First-principles data

* HfO2 [Pca21], C on O's site next to interstitial H, charge -3, at a 4-fold site of O, C1 symmetry: RPBE at r²SCAN's lattice ⟨d(H–Hf)⟩ over 2 Hf neighbors of the defect H 2.016 angstrom, ⟨d(C–Hf)⟩ over 4 Hf neighbors of the defect C 2.102 angstrom